First-principles data

With r2SCAN+SOC, we obtain for conduction-band electrons in BaGa2Se2S2 in Cccm, orthorhombic a thermopower S with 1e+18 carriers/cm³ at 600 K of -477 uV/K, a thermopower S with 1e+19 carriers/cm³ at 600 K of -283 uV/K, a thermopower S with 1e+20 carriers/cm³ at 600 K of -119 uV/K and a thermopower S with 1e+21 carriers/cm³ at 600 K of -49 uV/K.
Calculations on CaMnSbO6 in P-31c, trigonal with r2SCAN+U yield a per-axis rms displacement of Ca atoms from equilibrium at 298 K of 0.091 Å, a per-axis rms displacement of Mn atoms from equilibrium at 298 K of 0.079 Å, a per-axis rms displacement of Sb atoms from equilibrium at 298 K of 0.076 Å and a per-axis rms displacement of O atoms from equilibrium at 298 K of 0.093 Å.